ordered K0.5Rb0.5PtF6 (R-3m, No. 166) | BLYP (remark: doubtful: it includes the strain energy of another functional's geometry) | energy of mixing from RbPtF6 and KPtF6 in the R-3m structure: 0.442 meV/atom